DFT results

At the r2SCAN meta-GGA level, an O atom (bonded to 2 In and 1 Ga; 2.87 Å from the defect) at an O vacancy (charge 0; the missing O was bonded to 2 In and 1 Zn; nearest metals In at 1.8 Å, Zn at 2.1 Å, In at 2.5 Å, Ga at 3.1 Å and Ga at 3.6 Å) in low-density amorphous InGaZnO4 (5.24 g/cm³) (remark: such values missed their lab check; a learned potential made the glass) shows an oxygen-17 quadrupolar coupling C_Q of 5.72 MHz and an asymmetry parameter η of the electric field gradient tensor of 0.43.